Calculated properties

| Formula | Symmetry | Case | Functional | Remark | Result | experiment |
|---|---|---|---|---|---|---|
| trigonal Au2In3Pd | P3m1, trigonal | - | DFT-PBE | doubtful | DOS near EF (about ±0.2 eV) 0.312 states/eV per atom | - |
| monoclinic B2FeMn | P21/m, monoclinic | +1% biaxial strain in the (001) plane | DFT-PBEsol | - | DOS near EF (about ±0.2 eV) 0.518 states/eV per atom; spin polarization P close to the Fermi level -55.86 %; largest atomic spin magnetic moment 1.662 Bohr magnetons; strain energy 2.428 meV per atom; mean biaxial stress (tension positive) 4.875 GPa | - |
| hexagonal ordered Ta0.2Nb0.8N | P-6m2, hexagonal | +2.4% biaxial strain in the (11-20) plane, other dimensions held | DFT-PBEsol | doubtful | DOS near EF (about ±0.2 eV) 0.085 states/eV per atom | - |
| tetragonal Nb2Se5 | I4/mmm, tetragonal | at 2 GPa | DFT-PBE | - | DOS near EF (about ±0.2 eV) 0.517 states/eV per atom | - |
| tetragonal As2CaNi2 | I4/mmm, tetragonal | on the lattice of EuNi2As2 | SCAN | - | DOS near EF (about ±0.2 eV) 0.468 states/eV per atom | - |
| B2 cobalt monoaluminide | Pm-3m, cubic | at 2.5 GPa | DFT-PBE | - | DOS near EF (about ±0.2 eV) 0.387 states/eV per atom | - |
| trigonal ReSSe3Sn | P3m1, trigonal | -3% biaxial strain in the (0001) plane, other dimensions held | DFT (LDA) | - | DOS near EF (about ±0.2 eV) 0.668 states/eV per atom | - |
| RbLi2BaSe4 | I4mm | - | DFT (LDA) | doubtful | DOS near EF (about ±0.2 eV) 0.244 states/eV per atom | - |
| orthorhombic ordered Sn0.5Ge0.5 | Fmmm, orthorhombic | +1.5% shear strain between [010] and [100] | RPBE | - | DOS near EF (about ±0.2 eV) 0.400 states/eV per atom | - |
| trigonal ordered CuS0.5Te0.5 | P3m1, trigonal | - | DFT (LDA) | - | DOS near EF (about ±0.2 eV) 0.724 states/eV per atom | - |
| hexagonal Co2GePd2Si | P-6m2, hexagonal | - | DFT-r2SCAN | not the ground state | DOS near EF (about ±0.2 eV) 0.380 states/eV per atom; spin polarization P close to the Fermi level -29.36 %; largest atomic spin magnetic moment 1.665 Bohr magnetons | - |
| AgAl2Au | Cmmm | - | DFT (LDA) | - | DOS near EF (about ±0.2 eV) 0.283 states/eV per atom; ⟨vF⟩ 8.667 10⁵ m/s | - |
| orthorhombic Ge4ScV | F222, orthorhombic | +0.5% biaxial strain in the (010) plane | DFT-PBE | - | DOS near EF (about ±0.2 eV) 0.458 states/eV per atom; strain energy 0.637 meV per atom; mean biaxial stress (tension positive) 1.427 GPa | - |
| VZr2N3 | I4/mmm | - | DFT-PBEsol | - | DOS near EF (about ±0.2 eV) 0.554 states/eV per atom; spin polarization P close to the Fermi level 33.74 %; largest atomic spin magnetic moment 1.049 Bohr magnetons | - |
| orthorhombic Cu3Ni | Cmmm, orthorhombic | - | WC | - | DOS near EF (about ±0.2 eV) 0.515 states/eV per atom; ⟨vF⟩ 5.426 10⁵ m/s | - |
| HfZrN2 | P-6m2 | +1% uniaxial strain along [1-100] | WC | - | DOS near EF (about ±0.2 eV) 0.260 states/eV per atom | - |
| TaWS3Se | P3m1 | +1% biaxial strain in the (0001) plane, other dimensions held | DFT-PBE | - | DOS near EF (about ±0.2 eV) 0.409 states/eV per atom | - |
| tetragonal Ba2O6SnTa | P4/mmm, tetragonal | +2.4% biaxial strain in the (100) plane, other dimensions held | DFT-PBEsol | - | DOS near EF (about ±0.2 eV) 0.091 states/eV per atom; strain energy 15.85 meV per atom; mean biaxial stress (tension positive) 6.963 GPa | - |
| orthorhombic ordered W0.5Mo0.5N | Pmm2, orthorhombic | +4.5% shear strain between [010] and [100] | LAK | - | DOS near EF (about ±0.2 eV) 0.513 states/eV per atom; ⟨vF⟩ 5.571 10⁵ m/s | - |
| WC-type chromium monocarbide | - | -3% biaxial strain in the (0001) plane | rSCAN | - | DOS near EF (about ±0.2 eV) 0.262 states/eV per atom; ⟨vF⟩ 4.199 10⁵ m/s; strain energy 36.04 meV per atom; mean biaxial stress (tension positive) -24.02 GPa | - |
| simple cubic elemental silicon | - | - | r²SCAN+D4 | - | DOS near EF (about ±0.2 eV) 0.398 states/eV per atom; ⟨vF⟩ 13.80 10⁵ m/s; VRH shear modulus G 31.99 GPa; modulus of elasticity (Hill average) 87.30 GPa; single-crystal elastic constant C11 199.5 GPa; single-crystal elastic constant C12 61.06 GPa | Si (Fd-3m): shear modulus = 66.6 GPa (isotropic aggregate from single-crystal elastic constants), Young's modulus = 170 GPa (single crystal, LSI chip) |
| hexagonal MoTe4Ti | P-6m2, hexagonal | - | rev-vdW-DF2 | - | DOS near EF (about ±0.2 eV) 0.321 states/eV per atom | - |
| WMoRu6 | P-6m2 | - | DFT-PBEsol | - | DOS near EF (about ±0.2 eV) 1.005 states/eV per atom | - |
| VPbSSe3 | P3m1 | - | r²SCAN+rVV10 | - | DOS near EF (about ±0.2 eV) 0.526 states/eV per atom; spin polarization P close to the Fermi level 65.39 %; largest atomic spin magnetic moment 1.595 Bohr magnetons | - |